Calculated properties

## ordered Ga0.2Al0.8N in Imm2, orthorhombic
r2SCAN+D3(BJ) results
remark: doubtful
mean electron mass: 0.38 electron masses

## PtCuAl in Imma, orthorhombic
PET-OMat-S (machine-learned potential) results
lowest optical phonon at the zone centre (negative if imaginary): -81.51 cm⁻¹

## WHfSe4 in P-6m2, hexagonal
PBE+D3(BJ) results
energy of formation: -0.79 eV per atom

## TiPtNi2Si4 in Pm
PET-OMat-S (machine-learned potential) results
remark: doubtful: it relaxed to a cell whose proportions differ from the given one's by over 8%
volume: 13.8 Å³ per atom

## ordered W0.5Mo0.5SSe in P3m1, trigonal, under uniaxial strain of -1% in the [11-20] direction
PET-OMAD-S+D3(BJ) (machine-learned potential) results
energy relative to the unstrained cell: 1.217 meV/atom
uniaxial stress, positive in tension: -2.195 GPa

## SnSi2Ge3 in I-4m2, tetragonal, +3% biaxial strain parallel to (001)
r2SCAN results
calculated band gap: 0.15 eV

## Ag3As in Pmm2
r2SCAN results
volume: 17.9 Å³ per atom

## WAs in I41md, tetragonal
PBEsol results
density of states within about 0.2 eV of the Fermi level: 0.639 states/eV per atom
mean Fermi velocity: 4.081 10⁵ m/s

## TiPtS4 in P2/m, at 3 GPa
PBE+D3(BJ) results
volume: 17.1 Å³ per atom

## ordered Sn0.375Ge0.625 in P3m1, trigonal, under uniaxial strain of +2% in the [1-100] direction
GFN1-xTB (tight binding) results
energy relative to the unstrained cell: 2.094 meV/atom
uniaxial stress, positive in tension: 1.218 GPa

## cubic HfO2 in Fm-3m, cubic
PBEsol results
energy relative to the Pca21 structure: 48.01 meV/atom

## NaTaS3 in R3c, rhombohedral
PBE results
remark: doubtful
mean electron mass: 0.85 electron masses

## anti-Ruddlesden–Popper Ca4As2O
HSE06@PBE results
calculated smallest direct gap: 2.416 eV

## NbSiC2 in P3m1, trigonal
PBE results
energy of formation: -0.03 eV per atom

## Al2Cu in P-3m1, trigonal
PET-OMAD-S (machine-learned potential) results
remark: without LO-TO splitting
top optical phonon: 327 cm⁻¹

## YTiS3 in Pm-3m
PBEsol results
volume: 19.6 Å³ per atom